Calculated properties

Task: estimate the r2SCAN+rVV10 result for FeNbSe3 (space group P-31c).
Answer: ρ 6.33 g/cm³, energy above the lowest-energy combination of other phases 114 meV per atom, cohesive energy 4.61 eV atom⁻¹ and N(E_F) 0.49 per eV per atom

Task: estimate the DFT-HSE06 result for rhombohedral GeSb₂Te₄ (space group R3m).
Answer: theoretical E_g 0.40 eV

Task: estimate the py-sc-fermi, on r2SCAN's energies with HSE06's band edges result for cubic Be₃ZnTe₄ (space group P4̄3m) (put: donor, on: cation, density: saturated, kelvin: 300, level: hse06-edges, depth: 0.5) (remark: with a chosen level of 0.5 eV).
Answer: base-10 logarithm of the conduction-band electron concentration (cm⁻³) at T = 300 K 6.0, log10 of the dissolved donor concentration in cm⁻³ 18.5 and distance of the Fermi level below the conduction band edge (E_c − E_F) at 300 K 0.75 eV

Task: estimate the DFT-r2SCAN result for orthorhombic Zn₆Au₆Tb (space group Immm) (remark: 4f moments left out).
Answer: magnetization M 0.00 μB/atom

Q: What does an optimally tuned hybrid (PBE-based, with a spin-orbit correction) give for triclinic Cu₃Ag₃P₂S₈ (space group P1)?
A: The theoretical E_g^dir − E_g (optimally tuned hybrid) is 0.16 eV.

Task: estimate the DFT-PBEsol result for Rb3PdNb4(PO4)8 (space group P1).
Answer: mean atomic volume 16.0 A^3/atom

Task: estimate the RPBE result for the (100) surface of A15 Mo3Ge (space group Pm-3n).
Answer: DFT-RPBE adsorption energy E_ads of O -1.24 eV, DFT-RPBE adsorption energy E_ads of C 1.80 eV and DFT-RPBE ΔΔE_ads(C − O) 3.04 eV

Task: estimate the r2SCAN+U result for triclinic TiMn₉Li₅O₂₀ (space group P1̄).
Answer: ρ 4.18 g/cm³ and energy above the lowest-energy combination of other phases 9 meV per atom

Task: estimate the r2SCANh result for AgAsSe2 (space group P-1) (no spin).
Answer: theoretical E_g 0.81 eV
Experiment gives AgAsSe2 (rocksalt (B1), Fm-3m) a band gap of 0.9 eV.

Q: What does rev-vdW-DF2 give for rhombohedral InSb₃Te₆ (space group R3̄m)?
A: The magnetization M is 0.00 μB/atom.

Task: estimate the DFT-r2SCAN result for the (101) surface of tetragonal Ni₂Fe₃ (space group I4/mmm).
Answer: WF 4.17 eV

Task: estimate the DFT-r2SCAN result for a dilute Nb impurity in monoclinic TiHfC (space group C2/m).
Answer: E_sol(Nb) 0.25 eV, niobium solution energy E_sol at saturation 0.25 eV and relaxation volume of the Nb solute -3.0 Å³

Task: estimate the DFT-r2SCAN result for WMnP2 (space group P63/mmc).
Answer: modulus of rigidity 120 GPa and Young's modulus (Y) 284 GPa

Task: estimate the DFT-r2SCAN result for the (101̄2) surface of trigonal Hg₂Li₇ (space group P3̄m1) (remark: on (10−12), with the saddle 0.42 eV below the gas).
Answer: r2SCAN activation energy for H₂O dissociation from the gas phase 0.00 eV

Q: What does DFT-r2SCAN give for the (021) surface of orthorhombic Al₇Zn₅ (space group Pmm2)?
A: The surface energy γ is 0.86 J/m^2.

Task: estimate the DFT-r2SCAN result for Gd8Ga7BO24 (space group P-1).
Answer: ρ 7.86 g/cm³, energy above the lowest-energy combination of other phases 126 meV per atom and cohesive energy 6.04 eV atom⁻¹